Computed values

formula; symmetry; case; theory; remark; result
gas-phase dissociative ionization e⁻ + SiH2(NEtMe) → SiH2⁺ + NEtMe + 2 e⁻; -; -; CCSD(T)//ωB97X-D3(BJ); not checked against measurements; thermodynamic threshold energy at 0 K 12.05 eV
HfO2/SiO2 bilayer on (001) silicon; -; "Si atom (bonded to 1 H at 1.59 Å and 3 Si at 2.33 to 2.34 Å; bonded to the added H; 7.0 Å into the Si from the Si/SiO2 interface at the channel's upper face) at interstitial H (charge +1; 7.8 Å into the Si from the Si/SiO2 interface at the channel's lower face) in a stack"; HSE06 ΔSCF; "atoms' shifts narrowly missed their lab check; one small model of the interface; the frozen core made Si's shifts 12% too large in test molecules"; Si 2p BE shift vs. the same atom without the defect 1.05 eV
bare TiN(100); -; "bis(ethylcyclopentadienyl)ruthenium adsorbed on a full inhibitor layer of isopropanol (bound by iPrOH → C3H7O* + ½ H2; 5.0 per nm²), less one molecule per cell,, 1.78 nm² cell"; r2SCAN+rVV10; -; "smallest separation between an C atom of the molecule and an H atom of an inhibitor 2.55 Å; precursor Ru height above the top non-hydrogen atom of the undisturbed layer 3.1 Å; Bader net charge of the adsorbate 0.00 e"
SiCl2N(CH3)2* → N(CH3)2* + SiCl2* on the Si-terminated (10-11) surface of hexagonal MoSi2; -; -; harmonic transition-state theory on RPBE//rev-vdW-DF2; no saddle was found on the path; "log10 k_fwd (s⁻¹) at 200 °C 9.6; log10 k_fwd (s⁻¹) at 300 °C 10.4; log10 k_fwd (s⁻¹) at 400 °C 11.1; lg(k_rev/s⁻¹) at 300 °C, site-normalised, unit coverages 6.6"
loss of one H atom from adsorbed CH3C(CH)C(CH2)(CH3)O to the Ru(0001) surface, leaving CH3C(C)C(CH2)(CH3)O* and H*; -; -; r2SCAN+rVV10//rev-vdW-DF2; not checked against measurements; reaction energy relative to isolated adsorbed species, without coadsorbate interactions -0.59 eV
In-Ga-Zn oxide (amorphous, 2:1:2 metal atomic ratio); -; O atom (bonded to 2 In and 1 Ga at 1.82 to 2.11 Å), sample 2, generated by quenching, no defect introduced; r2SCAN meta-GGA; "such values missed their lab check; a learned potential made the glass"; "nuclear quadrupole coupling constant C_Q of ¹⁷O 5.03 MHz; quadrupolar asymmetry parameter η_Q 0.13"
breakdown of CHNH2 already adsorbed on copper (111) into NH2* and CH*; -; -; optB88-vdW//rev-vdW-DF2; not checked against measurements; reaction energy relative to isolated adsorbed species, without coadsorbate interactions 0.48 eV
zinc blende InP; -; N(P)–V(P) pair, charge +3, Cs symmetry, local vibrational mode: the 2nd highest of 3; HSE06 at r2SCAN's lattice; -; harmonic frequency calculated in the 64-atom host supercell with one k-point 436 cm⁻¹
amorphous Ga-Zn-O with Ga:Zn = 2:1; -; "Ga atom (bonded to 5 O; 3.54 Å from the defect) at interstitial H (charge -1; as H on metal; nearest metals Zn at 1.6 Å, Zn at 1.7 Å, Zn at 2.4 Å, Zn at 2.8 Å and Ga at 3.5 Å)"; HSE06 on r2SCAN geometries; "such values missed their lab check; a learned potential made the glass; usually not the lowest form at this charge; includes a lasting rearrangement of the glass"; ⁷¹Ga quadrupolar coupling constant C_Q -16.6 MHz
Sc-substituted GaN in the rocksalt structure (Sc cation-site fraction 16.7%); -; unstressed, disorder represented by a single Ga40Sc8N48 quasirandom cell; DFT-LDA; the same calculation in r2SCAN+rVV10 missed its lab check; E − E_wz 575.3 meV per formula unit
additional N atom in a-TaN; -; one structural model, bottleneck (highest saddle) of the easiest percolating pathway, distances to Ta: 1.95, 2.06, 2.09 Å; r2SCAN meta-GGA; a learned potential made the glass; "N Bader charge -1.43 e; approximate partial molar volume of nitrogen (per atom) 13.6 Å^3; displacement of the most displaced host atom (N) 0.97 Å"
the gas-phase reaction AlHI2 → AlHI + I; -; -; a collision-limit estimate on PBE0-D3(BJ) with Lindemann falloff; not checked against measurements; log10 of the upper limit to the rate constant in s⁻¹ at 300 °C in 100 Pa of N2 -17.2
gaseous GeCl3(NMe2); -; name: trichloro(dimethylamino)germane; r2SCAN-D4//ωB97X-D3(BJ); not checked against measurements; "vertical ionization energy 8.91 eV; first adiabatic ionization energy 8.22 eV; adiabatic electron affinity 1.55 eV; anion VDE 2.99 eV"
amorphous In-Zn-O with In:Zn = 2:1; -; Zn atom (bonded to 4 O at 1.91 to 1.98 Å), sample 2, generated by quenching, no defect introduced; LAK on r2SCAN geometries; "such values missed their lab check; a learned potential made the glass"; QCC C_Q for Zn-67 13.2 MHz
bare (110) face of tungsten; -; "reaction C6H13S* + H2O → HexSH + OH* at a full inhibitor layer of hexanethiol (bound by HexSH → C6H13S* + ½ H2; 6.1 per nm²), in-plane cell area 1.48 nm²"; r2SCAN+rVV10; "this method missed its lab check on layers' densities and losses; the reference surface relaxed to a lower form"; "E(adsorbed products) − E(separated reactants) 0.44 eV; ΔE_r for non-interacting reactants going to non-interacting products 2.29 eV; product desorption energy 1.85 eV"
Si dangling-bond centre with three Si neighbours near the interface of SiO2 and Si0.75Ge0.25(001) strained to Si; -; 0.8 Å into the Si0.75Ge0.25 from interface 2, total charge 0, reaction: Si-F + H2O → Si-OH + HF; HSE06 hybrid DFT; "one path at one site in one model; may include a change elsewhere in the stack; not checked against measurements"; "initial-state energy relative to the isolated neutral passivated site and gas-phase H2O 0.69 eV; transition-state energy E_TS referenced to the isolated neutral passivated dangling bond and H2O(g) 1.37 eV; FS energy vs. lone neutral passivated center and H2O(g) 0.98 eV"
RuCp2 adsorbed on bare monoclinic HfO2(001); -; coverage 0.95 per nm², intact; r2SCAN+rVV10; "the surface is metastable, as it has a lower form; a bond of the surface opens"; "energy cost of deforming the surface to its adsorbed geometry 0.36 eV; adsorbate distortion energy 0.09 eV; interaction energy of the strained adsorbate and surface in the distortion/interaction analysis -1.75 eV; nonlocal dispersion contribution to the adsorption energy -0.49 eV"
loss of one I atom from adsorbed SiCl2I2 to the surface, forming SiCl2I* and I*, on Si-terminated TiSi2 (C54) (111); -; -; optB88-vdW//rev-vdW-DF2; the same calculation in rev-vdW-DF2 missed its lab check; "activation energy from the adsorbed reactant 0.22 eV; apparent activation energy relative to the gas-phase reactant -0.47 eV"
gaseous AlH(NHMe); -; name: hydrido(methylamido)aluminium; ωB97M-V//ωB97X-D3(BJ); -; "cation relaxation energy (E_relaxed − E_neutral geometry) -0.88 eV; energy of the relaxed anion relative to the anion at the neutral geometry -0.33 eV"
Ti2Rh; I4/mmm; -; r2SCAN meta-GGA; not checked against measurements; "total EPC strength λ 0.160; transport electron-phonon coupling constant λ_tr along a 0.142; transport electron-phonon coupling constant λ_tr along c 0.158; ω_log 24.7 meV"
rearranged hydroxylated (OH-terminated) hexagonal La2O3(0001) surface at an adsorbed HCl coverage of 6.7 nm⁻²; -; 1.20 nm² slab cell; r2SCAN+rVV10; a rebuilt layer, which a real surface needn't reach; "mean net atomic charge (Bader) before modification, surface O that gains 1 added H neighbours -1.37 e; mean net atomic charge (Bader) after modification, surface O with 1 added H neighbors -1.35 e; initial mean bond distance to back-bonded La neighbours, intact bonds, for surface O that takes up 1 added H 2.452 Å; mean bond distance from surface O carrying 1 added H to its back-bonded La neighbours, intact bonds, after modification 2.579 Å"
aqueous reaction of HF with Si(NH2)3–NHSi(OH)3 (a molecular model of silicon nitride) to cleave the Si–N linkage; -; 3 extra explicit H2O, [etchant] = 1 M, associative pathway; ωB97M-V/SMD//B3LYP-D4; this method missed its lab check; "ΔE_elec of the reactant complex vs. separated reactants -81.7 kJ/mol; electronic energy ΔE of the first TS (formation of the silicon-fluorine bond) with the isolated reactants as zero -58.7 kJ/mol; electronic energy of intermediate 1 (adduct) referenced to the infinitely separated reactants -124.9 kJ/mol; electronic energy change from the isolated reactants to transition state 2 (hydrogen transfer) -75.9 kJ/mol; ΔE_elec of INT2 (adduct) vs. separated reactants -108.7 kJ/mol; ΔE(TS3, H transfer) relative to isolated reactants -74.4 kJ/mol"
In2O3 in the amorphous state; -; "In atom (bonded to 5 O; 3.51 Å from the defect) at an O vacancy holding one H (charge +1; as H on metal; the missing O was bonded to 4 In; nearest metals In at 2.0 Å, In at 2.1 Å, In at 2.4 Å, In at 2.4 Å and In at 3.7 Å)"; r2SCAN meta-GGA; "not checked against measurements; a learned potential made the glass; without the cell's charged background, about 0.2 eV higher per unit of positive charge; with the core hole its sign may differ"; "In 1s binding energy shift in the initial-state approximation, relative to the In mean in the pristine film 0.40 eV; initial-state ΔBE(In 1s) vs. the same atom without the defect -0.01 eV"
adsorbate-free Ir (111) facet; -; Ti atom (bonded to 4 F, and to Ir of the surface) of intact adsorbed TiF4, coverage 0.98 × 10¹⁴ cm⁻²; PBEsol ΔSCF on r2SCAN+rVV10 geometries; "its lab check passed, but had no case like this; its calibration, in a metal, may not carry over; less sure for a transition metal in a compound"; BE(Ti 2p3/2) relative to the Fermi edge with single-line experimental calibration 455.94 eV
electron-attachment-induced cleavage of vapor-phase WSCl2 into neutral WSCl and the atomic chlorine anion; -; -; ωB97M-V//ωB97X-D3(BJ); "not checked against measurements; a ground state's spin is unsure"; thermodynamic threshold energy at 0 K 0.96 eV
gaseous Sr(NH2)2; -; -; PBE0-D3(BJ); -; "dipole moment 5.27 D; energy of the highest-lying occupied molecular orbital -5.23 eV; theoretical HOMO-LUMO energy gap 3.87 eV; zero-point energy (ZPE) 120.3 kJ/mol; standard molar entropy at 298 K 328 J/(mol K); ω of the strongest IR band (harmonic) 446 cm⁻¹"
one Cu atom on free-standing monolayer 1H-WS2 with one S vacancy in the upper face; -; where it lands from above, in a periodic sheet of 80 atoms; r2SCAN+rVV10; -; "energy of the highest occupied state referenced to the atom-side vacuum level -4.84 eV; LUMO energy referenced to vacuum at the atom-bearing face -4.45 eV"
sapphire (Al2O3); -; Ge(Al)–V(O) pair, lowest-energy configuration for each charge state; HSE06 hybrid DFT; "the supercell may bias an open shell's anisotropy; not checked against measurements"; "lowest principal elastic dipole moment at charge 0 (positive sign: defect expands the lattice) 6.2 eV; P_2 (q = 0), elastic dipole tensor eigenvalue with P_1 ≤ P_2 ≤ P_3 (positive for expansion) 8.4 eV; maximum eigenvalue of the elastic dipole tensor P_ij for q = 0 (positive = expansive) 11.3 eV"
the reaction CH3N(C)CH2CNCH3* + O* → CH3N(C)CH2CNCH2* + OH* on Ni(111); -; -; rev-vdW-DF2; this method missed its lab check; reaction barrier referenced to the separately adsorbed reactants 1.19 eV
the reaction Al(CH3CH(CH2)CH3)Br* → AlBr* + CH3CH(CH2)CH3* on Al-terminated Al3Ti(110); -; -; rev-vdW-DF2; "this method missed its lab check; the top lies below the separated reactants or products"; activation energy from the adsorbed reactant 0.43 eV
non-polar orthorhombic (Pbcn) HfO2 with Ti on 6.25% of the cation sites; -; clamped to the polar phase's (111) plane at +3% biaxial strain, in its own lowest orientation, one quasi-random Hf30Ti2O64 cell; r2SCAN+rVV10; not checked against measurements; theoretical VBM–CBM gap (counting any defect levels) 3.90 eV
gaseous W(C6H6)(CO)3; -; name: (benzene)tricarbonyltungsten; ωB97M-V//ωB97X-D3(BJ); -; "C 2p character of the excess-electron orbital in the relaxed anion 81 %; W 5d character of the excess-electron orbital in the relaxed anion 8 %; excess-electron orbital weight outside the occupied free-atom shells (relaxed anion) 5 %; excess-electron orbital RMS radius (optimised anion) 2.2 Å"